## K2GeH6 (space group Fm-3m), constrained to the K2SiH6 lattice
r2SCAN0 results
theoretical smallest direct gap: 3.445 eV

## Li2TlGaTe4 (space group I-4)
r2SCAN0 results
theoretical smallest direct gap: 2.525 eV

## Li2AgCl3 (space group Immm)
r2SCAN0 results
theoretical smallest direct gap: 5.669 eV

## CaB2HfO6 (space group R-3c), biaxial ε∥ = -3.6%, (0001) plane
PBE0+SOC results
theoretical smallest direct gap: 7.654 eV

## HfSn2GeO8 (space group Cmmm)
TASK results
theoretical smallest direct gap: 3.497 eV

## YCd2PO6 (space group R-3)
rev-vdW-DF2 results
theoretical smallest direct gap: 2.005 eV

## SnZnTe2 (space group R3m)
HSE06 results
theoretical smallest direct gap: 0.637 eV
hole mass (harmonic mean over directions): 0.213 m_e

## LiNbRhIn (space group F-43m)
PBE0 results
theoretical smallest direct gap: 2.089 eV

## CdZn5SSe5 (space group Pm), constrained to the MgZn5SSe5 lattice
HSE06 results
theoretical smallest direct gap: 2.355 eV

## hexagonal La2O3 (space group P-3m1), +2.4% biaxial strain in the (10-10) plane, other dimensions held
LDA (VWN) results
theoretical smallest direct gap: 3.821 eV
experiment: La2O3 (C-form, Ia-3): optical gap = 5.6 eV (film, onset of strong absorption, UV absorption edge)

## 4H-SiC (space group P63mc), +3% shear strain between [0001] and [1-100]
LDA results
theoretical smallest direct gap: 3.256 eV
experiment: unstrained SiC (3C, F-43m): smallest direct gap = 6.0 eV (298 K)

## SiN2 (space group Pa-3)
optB88-vdW results
theoretical smallest direct gap: 5.829 eV

## In6AlAs6P (space group R3m)
HISS results
theoretical smallest direct gap: 0.989 eV

## Na2PtI6 (space group R-3), under uniaxial strain of +3% in the [11-20] direction
rVV10 results
theoretical smallest direct gap: 1.066 eV

## SrSnF6 (space group R-3), constrained to the BaSnF6 lattice
HSE06 results
remark: doubtful
theoretical smallest direct gap: 7.140 eV

## Ca2CdO3 (space group Immm)
HSE06 results
theoretical smallest direct gap: 4.056 eV